With HSE06, we obtain for a (1 0 0)-oriented Pd8AgZn2 surface in C2/m (13.1 Å film) a DOS within ~0.2 eV of EF of 0.440 states/eV per atom. Calculations on the (010) surface of NbMo4 in Fmmm (9.0 Å film) with LDA yield a DOS within ~0.2 eV of EF of 0.876 states/eV per atom. With r²SCAN, we obtain for the (1 0 0) face of zirconium disilicide (ZrSi2) in Cmcm (7.3 Å film) a DOS within ~0.2 eV of EF of 0.674 states/eV per atom. With HSE06, we obtain for BaMg2AuAg in I4mm a DOS within ~0.2 eV of EF of 0.438 states/eV per atom. With LDA (VWN), we obtain for a thin (001)-oriented layer of CeTeCl (about 8 Å thick, with Se for the outermost Te) a DOS within ~0.2 eV of EF of 3.969 states/eV per atom, a degree of spin polarisation around EF of 99.97 % and a highest spin magnetic moment among all atomic sites of 1.016 μB. Calculations on a (0 1 0)-oriented AuCuSn3 surface in P-1 (13.8 Å film) with HSE06 yield a DOS within ~0.2 eV of EF of 0.378 states/eV per atom. With rev-vdW-DF2, we obtain for a (1 0 1)-oriented Sr2Cu surface in I4/mcm (5.1 Å film) a DOS within ~0.2 eV of EF of 0.874 states/eV per atom. Calculations on Ti2Nb3N5 in C2/m with PBEsol yield a DOS within ~0.2 eV of EF of 0.440 states/eV per atom.